## 4H-SiC [P63mc], As on Si's site next to interstitial H, 4H polytype, charge 0, on the Si site with 4 C at 1.88 to 1.89 Å
DFT (r2SCAN) results
remark: such values missed their lab check
initial-state C 1s core-level binding-energy shift relative to the perfect crystal, averaged over 3 atoms 1.9 Å from the defect center: 0.67 eV
initial-state Si 2p core-level binding-energy shift relative to the perfect crystal, averaged over 3 atoms 2.3 Å from the defect center: 0.00 eV
carbon 1s initial-state chemical shift in binding energy, referenced to the perfect lattice and averaged over the 3 atoms in the lower-valued of 2 distinct sets lying 2.9 Å from the centre of the defect: -0.21 eV
initial-state ΔEB(C 1s) w.r.t. perfect crystal (one atom at r = 2.9 Å from defect center, higher-valued of 2 site types at this r): 0.61 eV
initial-state Si 2p core-level binding-energy shift relative to the perfect crystal, averaged over 4 atoms 3.3 Å from the defect center: 0.06 eV
C 1s binding energy shift relative to defect-free bulk in the initial-state approximation (single atom 4.1 Å from the defect centre): -0.16 eV

## diamond (carbon), In_C defect, defect charge of -1
DFT (r2SCAN) results
remark: such values missed their lab check
initial-state C 1s core-level binding-energy shift relative to the perfect crystal, averaged over 4 atoms 1.9 Å from the defect center: -2.92 eV
initial-state C 1s core-level binding-energy shift relative to the perfect crystal, averaged over 11 atoms 2.6 Å from the defect center: -0.78 eV
initial-state C 1s core-level binding-energy shift relative to the perfect crystal, averaged over 3 atoms 3.9 Å from the defect center: -0.78 eV